When AlPd6Se2 (I4mm) is calculated with r2SCAN, the resistivity ρ at 300 K is 80.0 μΩ·cm.

We ran r2SCAN+U on Mo2VCrO6 (R3) and found that its computed direct band gap is 1.51 eV.

When WSc2Ba3O9 (P-3m1) is calculated with r2SCAN, the atomic volume is 14.0 A^3/atom.

When Ba3AlS4Br (Pnma) is calculated with r2SCAN and r2SCAN+rVV10, the ε_inf is 4.44, the ionic permittivity is 7.95, the optical index n is 2.11, the birefringence δ is 0.037, the normal-incidence reflectance below the band gap is 0.127 and the optical polarizability is 32.1 Å³ per formula unit.

When Sc4As3S (Cmmm) is calculated with r2SCAN, the Sc root mean square displacement (1D RMSD) at 298 K is 0.081 angstrom, the As root mean square displacement (1D RMSD) at 298 K is 0.072 angstrom and the S root mean square displacement (1D RMSD) at 298 K is 0.077 angstrom.

We ran HSE06 with spin–orbit coupling on hole carriers in Mg2CaP2 (P-3m1) and found that its peak relaxation-time-normalized power factor at 300 K is 8.2 ×10¹⁰ W/(m K² s), its peak relaxation-time-normalized power factor at 600 K is 27 ×10¹⁰ W/(m K² s) and its peak relaxation-time-normalized power factor at 900 K is 50 ×10¹⁰ W/(m K² s).

When NaKS (Pnma) is calculated with r2SCAN, the Na–S nearest-neighbor distance is 2.81 angstrom and the K–S nearest-neighbor distance is 3.19 angstrom.

We ran PBEsol on AlFeRh2 (Fm-3m) and found that its resistivity ρ at 300 K is 6.5 μΩ·cm.

We ran r2SCAN on Y2SiO7C (P-1) and found that its Y rms displacement from equilibrium along a, ⟨u_a²⟩^(1/2), at 298 K is 0.067 angstrom, its RMS atomic displacement (Y, b axis, 298 K) is 0.073 angstrom, its Y c-axis RMS displacement at 298 K is 0.065 angstrom, its Si rms displacement from equilibrium along a, ⟨u_a²⟩^(1/2), at 298 K is 0.058 angstrom, its RMS atomic displacement (Si, b axis, 298 K) is 0.060 angstrom and its Si c-axis RMS displacement at 298 K is 0.062 angstrom.

When MgSiB2O6 (R-3) (at T = 300 K) is calculated with r2SCAN, the lattice thermal conductivity along the a axis within a single 100 nm grain is 20 W/(m·K), the lattice thermal conductivity κL of an individual 100 nm crystallite along the b axis is 20 W/(m·K) and the κL ∥ c (within one 100 nm grain) is 10 W/(m·K).

We ran r2SCAN with spin–orbit coupling on hole carriers in scheelite-type silver(I) perrhenate (remark: The holes are so heavy that they may hop rather than move in bands, which the calculation assumes) and found that its thermopower S with 1e+18 carriers/cm³ at 600 K is 843 μV K⁻¹, its thermopower S with 1e+19 carriers/cm³ at 600 K is 645 μV K⁻¹, its thermopower S with 1e+20 carriers/cm³ at 600 K is 446 μV K⁻¹ and its thermopower S with 1e+21 carriers/cm³ at 600 K is 247 μV K⁻¹.

When Zr3FeF15 (R-3c) (at T = 600 K) is calculated with r2SCAN+U, the cubic-to-harmonic force ratio in percent at classical thermal displacements is 22, the % of heat-carrying phonon scattering from 4ph processes is 23 and the percentage of lattice thermal conductivity from wave-like tunnelling is 51.